DFT results

Compound	Symmetry	Case	Functional	Remark	Isotropic ⁹¹Zr HFCC [MHz]
monoclinic ZrO2	#14	Ge(Zr)-Ge(Zr) complex, charge -1, spin 1/2, about C1 symmetry, nucleus: Zr with 7 O at 2.05 to 2.27 Å, 3.64 Å from the atom with the most spin	DFT-HSE06	this charge is never the stable one; the isotropic part is numerically unsure by about 3 MHz; the isotropic part lacks core polarization	-6.11